HSE06 run on Ag5Pd4 in #71 finished: cell volume per atom = 16 Å3/atom
revTPSS run on In8P3Sb5 in #156 finished: theoretical band-gap energy = 0.0 eV